DFT results

H segregated at the Σ3 (112)[1-10] symmetric tilt grain boundary in fcc Al, Γ = 1/0.78 atoms/nm²; DFT (PBEsol) (remark: the same calculation in r2SCAN missed its lab check); segregation energy from an interstitial site in bulk Al (negative if bound) (most stable site): -0.25 eV